Calculated properties

Task: estimate the RPBE result for ordered MgSn0.5Si0.5O3 (R3) (remark: doubtful: it includes the strain energy of another functional's geometry).
Answer: energy of mixing from MgSiO3 and MgSnO3 in the R-3 structure 33.34 meV/atom